Calculated properties

r2SCAN gives AlB2P3 (space group P3m1) (at 2.5 GPa) a theoretical Eg (direct) of 1.251 eV.

EV93 gives B1 Ga1 P2 (space group P-4m2, tetragonal) (+1.6% uniaxial deformation along [100], cell otherwise fixed) a theoretical Eg (direct) of 0.923 eV.

r2SCAN predicts that NaGaSbH (space group P3m1) has a theoretical Eg (direct) of 1.473 eV.

DD-RSH-CAM gives Br2 Sr2 Te1 (space group R-3m, rhombohedral) (+2.25% uniaxial deformation along [0001]) a theoretical Eg (direct) of 5.115 eV.

LDA gives Al1 P1 Se1 Si1 (space group P3m1, trigonal) a theoretical Eg (direct) of 1.623 eV.

AM05 predicts that Cs2MgH4 (space group I4/mmm) (-0.8% uniaxial strain along [100]) has a theoretical Eg (direct) of 3.226 eV.

r²SCAN+D3(BJ) predicts that CaGeO3 perovskite (space group Pnma) (-1.5% biaxial strain in the (100) plane) has a theoretical Eg (direct) of 3.346 eV.

LDA gives Al2 N4 Sc1 Y1 (space group R3m, rhombohedral) ((10-10) in-plane biaxial strain of -0.8%) a theoretical Eg (direct) of 1.092 eV.

HISS gives O4 Rb1 Se1 (space group P-1, triclinic) a theoretical Eg (direct) of 7.075 eV.

TPSS predicts that Hg1 Pb3 S1 Te3 (space group R3m, rhombohedral) has a theoretical Eg (direct) of 0.695 eV.

r²SCAN+SOC gives Ag2 Pb1 Si1 Te4 (space group I-42m, tetragonal) a theoretical Eg (direct) of 0.857 eV.

vdW-DF3-opt1 gives I5 Na4 Tl1 (space group Immm, orthorhombic) a theoretical Eg (direct) of 3.032 eV.

LDA predicts that Al1 In3 P3 Sb1 (space group Pmm2, orthorhombic) has a theoretical Eg (direct) of 0.476 eV.

CAM-B3LYP+SOC predicts that Br1 F2 Li1 (space group P6_3/mmc, hexagonal) has a theoretical Eg (direct) of 5.310 eV.

r²SCAN+D3(BJ) gives Ag1 F4 Rh1 (space group Cmmm, orthorhombic) a theoretical Eg (direct) of 1.267 eV.

HSE06 gives Bi1 Na2 O6 Ta1 (space group R3, rhombohedral) ((0001) in-plane biaxial strain of +0.8%) a theoretical Eg (direct) of 2.986 eV.

HISS gives As1 Bi1 Lu2 O8 (space group C2, monoclinic) a theoretical Eg (direct) of 3.972 eV.

PBEsol0+SOC gives As1 Mg2 P7 (space group P1, triclinic) ((001) in-plane biaxial strain of +1%) a theoretical Eg (direct) of 1.800 eV, an E_strain of 1.477 meV/atom and an average of the two in-plane principal stresses (tension taken as positive) of 1.185 GPa.

HSE06 gives Ca5 Se4 Te1 (space group I4/m, tetragonal) ((001) in-plane biaxial strain of -3%) a theoretical Eg (direct) of 3.257 eV.

r²SCAN+rVV10 predicts that Ba1 N2 Se4 Sr1 Ta2 (space group I4mm, tetragonal) (remark: doubtful: the gap is so narrow that the bands may be crossed or inverted) has a theoretical Eg (direct) of 0.270 eV.

PBEsol predicts that NaZnP (space group P-6m2) has a theoretical Eg (direct) of 0.895 eV.

TM predicts that SnZnS2 (space group C2) has a theoretical Eg (direct) of 1.510 eV.

rev-vdW-DF2 gives RbLuS2 (space group P63/mmc) (on the lattice of RbScS2) a theoretical Eg (direct) of 2.664 eV.

HSE06 predicts that Mg3ZnO4 (space group P-6m2) (at 1.5 GPa) has a theoretical Eg (direct) of 4.583 eV.